Simulation summary

Within HISS + transition-state theory with a kT/h prefactor, normal Ga-O bond near the interface of a-HfO2 on a-InGa3Zn2O8 (2.2 Å into the amorphous InGa3Zn2O8 from interface 1, total charge 0, reaction: Ga-O + H2 → Ga-H + H-O) (remark: one path at one site in one model; the bonds that change differ from those named; not checked against measurements) is found to have a log10(kf/s⁻¹) with zero-point energy correction at 125 °C of -4.2, a log10(kf/s⁻¹) with zero-point energy correction at 400 °C of 3.0, a log10(k_rev/s⁻¹) with zero-point energy correction at 125 °C of -5.2 and a log10(k_rev/s⁻¹) with zero-point energy correction at 400 °C of 2.4. The band of the bend of NH bonded to two Si (the higher in wavenumber of 2 such; 2 modes per cell) at the reacting site after the step N-H* + SiMe2(NMe2)2 → N-SiMe(NMe2)2* + CH4 on (0001) surface of β-Si3N4 bearing 6.0 NH2 and 6.0 NH per square nanometer (in-plane cell area of 1.5 nm²) was studied in DFT (PBEsol) (remark: not checked against measurements; the product may have lower forms; rough, from few k-points), where its IIR per cell (in-plane, x + y) equals 200 km/mol. Within a collision-limit estimate on ωB97M(2)//PBE0-D3(BJ), the gas-phase reaction AlMe2(tBu) → AlMe2 + tBu (remark: not checked against measurements) is found to have a log10 of the upper limit to the high-pressure-limit rate constant (s⁻¹) at 200 °C of -13.7, a log10 of the upper limit to the high-pressure-limit rate constant (s⁻¹) at 300 °C of -8.0 and a log10 of the upper limit to the high-pressure-limit rate constant (s⁻¹) at 400 °C of -4.0. Within rev-vdW-DF2, Ge_Mo in MoSi2(112) (tetragonal, Si-terminated, site depth 1.1 Å) (Ge moves off-site on relaxation) (remark: this method missed its lab check on pure metals; metastable, as the impurity lies lower away from the site) is found to have a substitution energy of Ge for Mo relative to bulk Ge and bulk Mo of 2.61 eV and a ΔE_seg (this site minus the equivalent site at 5.0 Å depth) of -1.78 eV. the gas-phase dissociative ionization e⁻ + GeMe3(NCO) → GeMe2(NCO)⁺ + CH3 + 2 e⁻ was studied in B2GP-PLYP-D3(BJ)//ωB97X-D3(BJ) (remark: not checked against measurements), where its thermochemical threshold at 0 K equals 10.18 eV. Within CCSD(T)//ωB97X-D3(BJ), the gas-phase dissociative ionization e⁻ + α-terpinene → C9H13 (SMILES C[CH]C1=CC=C(C)CC1) + CH3⁺ + 2 e⁻ (parent molecule: 1-isopropyl-4-methyl-1,3-cyclohexadiene) is found to have a thermochemical threshold at 0 K of 12.70 eV. MgCp2 adsorbed on hydroxylated anatase TiO2(001), with 4.7 terminal OH per nm² (associative (non-dissociative) adsorption at 0.78 nm⁻²) was studied in r2SCAN+rVV10 (remark: not checked against measurements; partly dissociated, with a bond stretched by over 18%; the real surface's reconstruction is left out), where its adsorption energy (negative if bound) equals -0.89 eV. Within LDA on r2SCAN+rVV10 geometries, a free-standing (001) film of 6 cation layers cut from polar orthorhombic (Pca21) ZrO2 (polar axis c, 1×2 cell, with 3 × (F⁻ added on the positive face and O replaced by F on the negative face) per 53 Å² cell) (remark: not checked against measurements; includes the effect of the field from its faces' net charge; rough, as the bare film leaves this phase) is found to have a reaction energy per pair of surface charges added to the bare film, consuming HF and releasing H2O (negative = favorable) of -3.054 eV. Within DFT (PBEsol), aluminum substituting for copper at the (211) twin boundary in θ-CuAl2 (1 antisite/0.74 nm²) (remark: not checked against measurements) is found to have a Rice-Wang change in cleavage energy per antisite atom, negative when the antisite atom embrittles, with the atom at its minimum-energy site on either fracture surface of -0.24 eV. Ru dissolved interstitially in low-k organosilicate glass (SiCOH) with two CH3 groups for every three Si (energetically preferred site of each cell, arithmetic mean over cells) was studied in r2SCAN+rVV10 on r2SCAN geometries (remark: not checked against measurements; the glass is a bond-switching model), where its E(+1/+2) - E_VBM equals 1.01 eV, its E(0/+1) - E_VBM equals 2.47 eV and its E(−1/0) - E_VBM equals 4.78 eV. Within harmonic transition-state theory on rev-vdW-DF2, the H2* + O* -> OH* + H* step on the Ru(10-15) slab (remark: this method missed its lab check on barriers) is found to have a lg(kf/s⁻¹) at 200 °C, site-normalised, unit coverages of 2.6, a lg(kf/s⁻¹) at 300 °C, site-normalised, unit coverages of 4.2, a lg(kf/s⁻¹) at 400 °C, site-normalised, unit coverages of 5.4 and a log10 of the reverse reaction rate per site in s⁻¹ at unit coverages and 300 °C of 3.0. solid Al2(C4H7O2)2(Et)4 (C4H7O2 has SMILES CC(=O)C(C)[O-]) (P-1 molecular crystal, primitive cell of 2 formula units, disorder represented by an ordered model) was studied in rev-vdW-DF2, where its Al-O bond length (avg.) equals 1.980 angstrom, its Al-C bond length (avg.) equals 1.995 angstrom, its minimum intermolecular O–H distance equals 2.45 angstrom, its smallest intermolecular H–H separation equals 2.16 angstrom and its minimum intermolecular C–H distance equals 2.74 angstrom. the gas-phase dissociative ionization e⁻ + Sc(MeCp)2 → Sc(MeCp)⁺ + MeCp + 2 e⁻ was studied in B2GP-PLYP-D3(BJ)//ωB97X-D3(BJ) (remark: not checked against measurements), where its thermochemical threshold at 0 K equals 9.98 eV. a neutral B atom interacting with a neutral Rh atom in vacuum (spin treatment: unrestricted, state: lowest found) was studied in scalar-relativistic PBE0 (remark: unlike r2SCAN's), where its N↑ − N↓ at 0.2 Å separation equals 0.00. ScCl3 (scandium(III) chloride) in R-3 was studied in r2SCAN+rVV10//rev-vdW-DF2 (remark: not checked against measurements; has imaginary modes; counts from a magnetic state of an element, which rev-vdW-DF2 finds nonmagnetic), where its E_form equals -2.51 eV per atom. When it is measured, the formation enthalpy is -215 kcal/mol (BiI3 type, 298 K). Within DD-PBE0, N on O's site in amorphous In-Ga-Zn oxide (In:Ga:Zn = 1:4:1) (at an O site originally bonded to Zn at 1.96 Å, Zn at 1.98 Å, Ga at 2.02 Å, In at 2.17 Å) (remark: a learned potential made the glass; not checked against measurements, and a related check on crystals missed; a single hole may be bound too weakly; one site in one model; includes a lasting rearrangement of the glass) is found to have an E_CBM - E(0/+1) of 1.11 eV and an E(0/+1) - E_VBM of 3.03 eV.